Crystal & Symmetry & Case & Functional & Remark & Result \\
\hline
orthorhombic yttrium orthoferrite(001) surface & - & 5.1 Å thin film & PBEsol & - & density of states N(E) averaged over approximately E$_{F}$ ± 0.2 eV 0.386 states/eV per atom; spin polarization near E$_{F}$ -49.57 %; largest single-site spin moment (m$_{max}$) 2.719 Bohr magnetons \\
AuAsTe(100) surface & C2/m & 11.5 Å thin film & PBEsol & - & density of states N(E) averaged over approximately E$_{F}$ ± 0.2 eV 0.169 states/eV per atom \\
Al$_{3}$MoTi$_{2}$(100) surface & Cmmm & 6.1 Å thin film & r²SCAN+SOC & - & density of states N(E) averaged over approximately E$_{F}$ ± 0.2 eV 0.663 states/eV per atom \\
Pt2Pd8Bi & C2/m & (100) surface, 6.9 Å film & PBEsol & - & density of states N(E) averaged over approximately E$_{F}$ ± 0.2 eV 1.396 states/eV per atom \\
Pt4Ni3Sn & I4/mmm & (100) surface, 7.8 Å film & PBEsol & - & density of states N(E) averaged over approximately E$_{F}$ ± 0.2 eV 1.327 states/eV per atom; spin polarization near E$_{F}$ -38.89 %; largest single-site spin moment (m$_{max}$) 0.604 Bohr magnetons \\
TaHf$_{2}$Se$_{6}$ & R$\bar{3}$ & 2D sheet, 1-layer-thick film & r²SCAN+rVV10 & doubtful & density of states N(E) averaged over approximately E$_{F}$ ± 0.2 eV 0.424 states/eV per atom \\
LaCaBa & P4/nmm & - & r²SCAN+SOC & - & density of states N(E) averaged over approximately E$_{F}$ ± 0.2 eV 1.323 states/eV per atom \\
PdNb$_{3}$ & - & (010)-oriented film, roughly 9 Å in thickness, a {110} face of the cubic parent, outermost niobium substituted with vanadium & PBEsol & - & density of states N(E) averaged over approximately E$_{F}$ ± 0.2 eV 1.204 states/eV per atom; spin polarization near E$_{F}$ -0.27 % \\
SnAg$_{3}$Mg$_{4}$(11$\bar{2}$0) surface & R$\bar{3}$m & 11.8 Å thin film & HSE06 & - & density of states N(E) averaged over approximately E$_{F}$ ± 0.2 eV 0.307 states/eV per atom \\
Sc2MnRh3 & Cmmm & (100) surface, 8.7 Å film & HSEsol & - & density of states N(E) averaged over approximately E$_{F}$ ± 0.2 eV 0.336 states/eV per atom; spin polarization near E$_{F}$ -14.52 %; largest single-site spin moment (m$_{max}$) 4.515 Bohr magnetons \\
titanium digermanide & - & (0001)-oriented film, approximately 11 Å thick, with Ta on the outermost Ti sites & r2SCAN & - & density of states N(E) averaged over approximately E$_{F}$ ± 0.2 eV 0.624 states/eV per atom \\
Sn$_{2}$In$_{3}$Au$_{3}$ & - & (110)-oriented film, ~10 Å thick ({110} of the parent tetragonal lattice) & PBEsol & - & density of states N(E) averaged over approximately E$_{F}$ ± 0.2 eV 0.391 states/eV per atom \\
NiRh$_{2}$Ta(100) surface & I4/mmm & 5.8 Å thin film & AM05 & - & density of states N(E) averaged over approximately E$_{F}$ ± 0.2 eV 0.907 states/eV per atom \\
Mg2B & C2/m & - & HSE06 & - & density of states N(E) averaged over approximately E$_{F}$ ± 0.2 eV 0.267 states/eV per atom \\
Al$_{3}$AuPt$_{2}$Zr$_{3}$(10$\bar{1}$0) surface & P$\bar{6}$2m & 11.8 Å thin film & LDA & - & density of states N(E) averaged over approximately E$_{F}$ ± 0.2 eV 0.627 states/eV per atom \\
In3Sb2 & P-3m1 & (10-10) surface, 17.0 Å film & vdW-DF-cx & - & density of states N(E) averaged over approximately E$_{F}$ ± 0.2 eV 0.251 states/eV per atom \\
Rh$_{9}$TaPu$_{2}$(0001) surface & P$\bar{3}$m1 & 20.4 Å thin film & r²SCAN+D3(BJ)-ATM & - & density of states N(E) averaged over approximately E$_{F}$ ± 0.2 eV 1.813 states/eV per atom \\
Sc$_{4}$MgC$_{2}$S(11$\bar{2}$0) surface & P$\bar{6}$m2 & 8.4 Å thin film & LDA & - & density of states N(E) averaged over approximately E$_{F}$ ± 0.2 eV 0.545 states/eV per atom \\
InAg$_{3}$Ca(100) surface & I4mm & 6.2 Å thin film & r2SCAN & - & density of states N(E) averaged over approximately E$_{F}$ ± 0.2 eV 0.538 states/eV per atom \\
ReMo$_{2}$Se$_{6}$ & Cm & 2D sheet, 2-layer stack & WC & - & density of states N(E) averaged over approximately E$_{F}$ ± 0.2 eV 0.487 states/eV per atom \\
Sn$_{3}$Se$_{4}$ & R$\bar{3}$m & 2D sheet, 2-layer stack & PBEsol & doubtful & density of states N(E) averaged over approximately E$_{F}$ ± 0.2 eV 0.487 states/eV per atom \\
CrV$_{8}$(100) surface & I4/mmm & 8.8 Å thin film & HSE06 & - & density of states N(E) averaged over approximately E$_{F}$ ± 0.2 eV 0.718 states/eV per atom \\
V$_{3}$NbTe$_{8}$ & R$\bar{3}$m & 2D sheet, 2-layer stack & r²SCAN+D3(BJ) & - & density of states N(E) averaged over approximately E$_{F}$ ± 0.2 eV 0.402 states/eV per atom; spin polarization near E$_{F}$ 35.84 %; largest single-site spin moment (m$_{max}$) 1.770 Bohr magnetons \\
Fe$_{4}$YGe$_{2}$(100) surface & P4$_{2}$/mnm & 7.1 Å thin film & r2SCAN & - & density of states N(E) averaged over approximately E$_{F}$ ± 0.2 eV 0.844 states/eV per atom; spin polarization near E$_{F}$ -30.65 %; largest single-site spin moment (m$_{max}$) 2.657 Bohr magnetons \\